| formula | symmetry | case | method | remark | ⁶⁹Ga isotropic hyperfine coupling [MHz] | axial hyperfine coupling constant b of ⁶⁹Ga (with A∥ = a + 2b) [MHz] |
|---|---|---|---|---|---|---|
| zinc-blende GaAs | F-43m | As on Ga's site next to Be on Ga's site, charge 0, spin 1/2, about Cs symmetry, nucleus: Ga with 4 As at 2.45 to 2.46 Å, 10.14 Å from the atom with the most spin | DD-PBE0 on HSE06 geometries | the isotropic part lacks core polarization | 66.4 | 1.95 |
| GaN (gallium nitride) | - | Al–Mn complex (Al_Ga–Mn_Ga), charge +1, spin 3/2, about C1 symmetry, nucleus: Ga with 4 N at 1.93 to 2.00 Å, 3.21 Å from the atom with the most spin | PBEsol on HSE06 geometries | the isotropic part lacks core polarization | 25.4 | 2.00 |
| β-gallium(III) oxide | - | Fe–Mg complex (Fe_Ga–Mg_Ga), charge 0, spin 2, on the Ga site with 6 O at a mean 2.00 Å and the Ga site with 6 O at a mean 2.00 Å, about C1 symmetry, nucleus: Ga with 6 O at 1.92 to 2.11 Å, 3.06 Å from the atom with the most spin | DFT-HSE06 | the isotropic part lacks core polarization | 8.90 | 0.89 |
| zinc-blende GaP | F-43m | Ga on P's site, charge 0, spin 1, about C3v symmetry, nucleus: Ga with 4 P at 2.36 to 2.37 Å, 5.96 Å from the atom with the most spin, mean of 6 alike | PBEsol on HSE06 geometries | the ground state is unsure; the isotropic part lacks core polarization | 18.0 | 2.98 |
| rutile tin dioxide | - | Ga–Ta complex (Ga_Sn–Ta_Sn), charge +1, spin 1/2, about Cs symmetry, nucleus: Ga with 5 O at 1.94 to 2.16 Å, part of the defect, 2.16 Å from the atom with the most spin | PBEsol on HSE06 geometries | the isotropic part lacks core polarization | -41.1 | 0.53 |
| alpha-aluminum oxide | - | C–Ga complex (C_O–Ga_Al), charge -1, spin 1/2, about C1 symmetry, nucleus: Ga with 1 C at 1.86 Å and 5 O at 1.92 to 2.20 Å, part of the defect, 1.86 Å from the atom with the most spin | DFT-HSE06 | the isotropic part lacks core polarization | -102 | 9.61 |
| MgO (magnesium oxide) | - | Ga–vacancy complex (Ga_Mg–V_O), charge 0, spin 1/2, about C4v symmetry, nucleus: Ga with 5 O at 2.23 to 2.34 Å, part of the defect and with the most spin | DD-PBE0 on HSE06 geometries | the isotropic part lacks core polarization | 5705 | -8.33 |
| InGaZnO4 (IGZO) | P2/m | Ga–Li complex (Ga_Zn–Li_Zn), Ga and Zn ordered in rows, charge +1, spin 1/2, about C1 symmetry, nucleus: Ga with 4 O at 1.83 to 1.88 Å, 2.65 Å from the atom with the most spin | DD-PBE0 on HSE06 geometries | the isotropic part lacks core polarization | -36.8 | -0.50 |